As measured, Co (phase not stated) has an ordered moment of 1.71 μB (for Co, spin moment, 3d plus 4s, neutron diffraction). AM05 gives dhcp Co a DOS near EF (about ±0.2 eV) of 0.913 states/eV per atom, a ⟨vF⟩ of 3.232 10⁵ m/s, a spin polarization P close to the Fermi level of -61.99 % and a maximum spin magnetic moment on a single atom of 1.578 μ_B. revPBE predicts that a (110) film of NiAl (about 8 Å thick, with Pt for the outermost Al) has a DOS near EF (about ±0.2 eV) of 0.772 states/eV per atom. DFT-PBEsol predicts that a (110)-oriented MnCoPdNi surface (space group No. 25) (6.3 Å slab) has a DOS near EF (about ±0.2 eV) of 0.944 states/eV per atom, a spin polarization P close to the Fermi level of -60.09 % and a maximum spin magnetic moment on a single atom of 3.596 μ_B. DFT-PBEsol predicts that a slab model of the (0001) surface of Au2InGa2 (slab thickness of about 13 Å, surface indexed in the ordered cell) has a DOS near EF (about ±0.2 eV) of 0.354 states/eV per atom. DFT-PBEsol gives a (100)-oriented orthorhombic Ag3Sn surface (11.9 Å slab) a DOS near EF (about ±0.2 eV) of 0.287 states/eV per atom. DFT (LDA) predicts that a (100)-oriented HfTiGeSi3 surface (space group No. 5) (8.6 Å slab) has a DOS near EF (about ±0.2 eV) of 0.485 states/eV per atom. PBE+D3(BJ) predicts that a 2D sheet of TaWS4 (space group No. 51) (2-layer slab) has a DOS near EF (about ±0.2 eV) of 0.434 states/eV per atom. DFT-PBE predicts that TaNb2HfC3 (space group No. 160) has a DOS near EF (about ±0.2 eV) of 0.456 states/eV per atom. DFT (r2SCAN) predicts that TiCrAlC (space group No. 164) has a DOS near EF (about ±0.2 eV) of 0.428 states/eV per atom. DFT-PBE gives the (100) surface of Ca2CuO2Cl2 (space group I4/mmm) (3.8 Å film) a DOS near EF (about ±0.2 eV) of 0.191 states/eV per atom. PBE+D3(BJ) gives a 2D sheet of TiSSe (space group No. 156) (1 layer thick) a DOS near EF (about ±0.2 eV) of 0.263 states/eV per atom. DFT-PBE gives a (010)-oriented HfTiSi2 surface (space group No. 26) (15.4 Å slab) a DOS near EF (about ±0.2 eV) of 0.618 states/eV per atom. DFT-PBE gives a (111)-oriented Ni surface (space group No. 225) (8.1 Å slab) a DOS near EF (about ±0.2 eV) of 1.811 states/eV per atom, a spin polarization P close to the Fermi level of -81.12 % and a maximum spin magnetic moment on a single atom of 0.681 μ_B. DFT-PBE gives the (11-20) surface of TaWN2 (space group P-6m2) (7.3 Å film) a DOS near EF (about ±0.2 eV) of 0.451 states/eV per atom. DFT-PBE predicts that a (001)-oriented rocksalt ScBi surface (space group No. 225) (12.0 Å slab) has a DOS near EF (about ±0.2 eV) of 0.201 states/eV per atom. DFT-PBE gives the (100) surface of TiPdSi2 (space group Pmn21) (7.8 Å film) a DOS near EF (about ±0.2 eV) of 0.565 states/eV per atom.